Task: estimate the PBEsol on HSE06 geometries result for a Te dopant on a P site complexed with an O dopant on a P site in cubic GaP (charge +1, spin 1/2, about C1 symmetry, nucleus: Te with 4 Ga at 2.63 to 2.67 Å, part of the defect, 4.43 Å from the atom with the most spin) (remark: this charge is never the stable one; the isotropic part lacks core polarization; in a test radical the isotropic part was over 25% off the all-electron value).
Answer: isotropic ¹²⁵Te hyperfine coupling a 3.71 MHz and anisotropic ¹²⁵Te hyperfine constant b (A∥ = a + 2b) -9.99 MHz